rev-vdW-DF2 gives SiH adsorbed on Si-terminated IrSi(011) (axes b < a < c) a shortest adsorbate-to-substrate Si–Ir bond distance of 2.45 angstrom, a shortest bond between an Si atom of the adsorbate and an Si atom of the surface of 2.54 angstrom and a length of the Si–H bond in the adsorbed state of 1.50 angstrom.

rev-vdW-DF2 predicts that SiH adsorbed on the Ir(211) surface has a shortest adsorbate-to-substrate Si–Ir bond distance of 2.44 angstrom and a length of the Si–H bond in the adsorbed state of 1.50 angstrom.